* NbMoS₃Se [P3m1]: r2SCAN+D3(BJ) density of electronic states g(E) within roughly 0.4 eV on either side of the Fermi level 0.348 states/eV per atom
* RuCoIr₂Si₈ [P2/m], uniaxial [010] strain of +3%: DFT-PBE density of electronic states g(E) within roughly 0.4 eV on either side of the Fermi level 0.445 states/eV per atom, E_strain 2.047 meV atom⁻¹, σ_uniaxial (tensile > 0) 1.392 GPa
* RuFe₂Pt [P4/mmm], uniaxial [110] strain of +1.6%: DFT-PBEsol density of electronic states g(E) within roughly 0.4 eV on either side of the Fermi level 1.008 states/eV per atom, maximum atom-resolved spin moment 2.574 Bohr magnetons, E_strain 2.342 meV atom⁻¹, σ_uniaxial (tensile > 0) 3.859 GPa
* W₆ZnSiSe₆ [P-6], uniaxial [0001] strain of +0.75%: GFN1-xTB (tight binding) density of electronic states g(E) within roughly 0.4 eV on either side of the Fermi level 0.113 states/eV per atom, E_strain 1.047 meV atom⁻¹, σ_uniaxial (tensile > 0) 2.209 GPa
* Hf₃TiSe₈ [Cmmm]: WC (remark: doubtful) density of electronic states g(E) within roughly 0.4 eV on either side of the Fermi level 0.497 states/eV per atom
* NbMoS₄ [P-3m1], +1.6% (0001) biaxial strain: DFT (LDA) (remark: doubtful: the average over energy may be far from the value at the Fermi level itself, and can even change the other way) density of electronic states g(E) within roughly 0.4 eV on either side of the Fermi level 0.363 states/eV per atom
* FeCoNi2 [Pmm2], +0.8% biaxial strain in the (010) plane: DFT-PBEsol density of electronic states g(E) within roughly 0.4 eV on either side of the Fermi level 0.850 states/eV per atom, spin polarization near the Fermi level -48.80 %, maximum atom-resolved spin moment 2.760 Bohr magnetons, mean in-plane stress σ_∥ (positive = tensile) 2.274 GPa
* Si3C [P3m1], at 3 GPa: DFT-PBE density of electronic states g(E) within roughly 0.4 eV on either side of the Fermi level 0.257 states/eV per atom
* NbWSi₄ [P2₁/m]: DFT-PBEsol density of electronic states g(E) within roughly 0.4 eV on either side of the Fermi level 0.257 states/eV per atom
* Pd8Ge3Si [P-6m2]: DFT-PBEsol density of electronic states g(E) within roughly 0.4 eV on either side of the Fermi level 0.454 states/eV per atom
* Hf₃TiTe₈ [P2/m], +1.5% (001) biaxial strain: DFT-PBE density of electronic states g(E) within roughly 0.4 eV on either side of the Fermi level 0.319 states/eV per atom
* ZrReB₄ [P-6m2]: r2SCAN+rVV10 density of electronic states g(E) within roughly 0.4 eV on either side of the Fermi level 0.281 states/eV per atom